With DFT-PBE, we obtain for LaInSb [I41md] (at 1 GPa) an electronic density of states near the Fermi level (within about 0.2 eV) of 0.418 states/eV per atom.
Calculations on tetragonal TaZr$_2$N$_3$ [I4/mmm, No. 139] with DFT-PBE yield an electronic density of states near the Fermi level (within about 0.2 eV) of 0.355 states/eV per atom.
Calculations on tetragonal LuCo$_2$GeSi [I4mm, No. 107] (constrained to the LaCo$_2$GeSi lattice) with DFT-PBEsol yield an electronic density of states near the Fermi level (within about 0.2 eV) of 0.696 states/eV per atom.
With rev-vdW-DF2, we obtain for NbWSe2Te2 [P-6m2] (-1.5% uniaxial strain along [11-20], other dimensions held) an electronic density of states near the Fermi level (within about 0.2 eV) of 0.599 states/eV per atom, a strain energy of 2.546 meV atom⁻¹ and an axial stress under uniaxial loading (tensile positive) of -2.120 GPa.
Calculations on orthorhombic SrGa$_2$Sn$_2$ [Imm2, No. 44] with LDA (VWN) yield an electronic density of states near the Fermi level (within about 0.2 eV) of 0.415 states/eV per atom.
With TPSS, we obtain for rock-salt zirconium nitride an electronic density of states near the Fermi level (within about 0.2 eV) of 0.332 states/eV per atom and an average Fermi velocity of 10.24 10⁵ m/s.
With DFT-PBEsol, we obtain for PbVS3 [Pm-3m] an electronic density of states near the Fermi level (within about 0.2 eV) of 0.686 states/eV per atom.
Calculations on tetragonal Y$_2$RhZn [P4/mmm, No. 123] ((001) in-plane biaxial strain of -3%) with WC yield an electronic density of states near the Fermi level (within about 0.2 eV) of 0.669 states/eV per atom and an average in-plane normal stress (+ tensile, − compressive) of -4.000 GPa.
With DFT-r2SCAN, we obtain for rhombohedral Ga$_2$PCl [R$\bar{3}$m, No. 166] an electronic density of states near the Fermi level (within about 0.2 eV) of 0.313 states/eV per atom and an average Fermi velocity of 7.133 10⁵ m/s.
Calculations on orthorhombic TaNb$_2$C$_3$ [Immm, No. 71] ((001) in-plane biaxial strain of +0.5%) with DFT-PBEsol yield an electronic density of states near the Fermi level (within about 0.2 eV) of 0.332 states/eV per atom, a strain energy of 1.293 meV atom⁻¹ and an average in-plane normal stress (+ tensile, − compressive) of 3.408 GPa.
With WC, we obtain for MoPt2-type VNi$_2$ (+2% [100] uniaxial strain, lateral dimensions fixed) an electronic density of states near the Fermi level (within about 0.2 eV) of 0.911 states/eV per atom and an average Fermi velocity of 3.268 10⁵ m/s.
With DFT-PBEsol, we obtain for rhombohedral TaNbCN [R3m, No. 160] an electronic density of states near the Fermi level (within about 0.2 eV) of 0.297 states/eV per atom and an average Fermi velocity of 7.866 10⁵ m/s.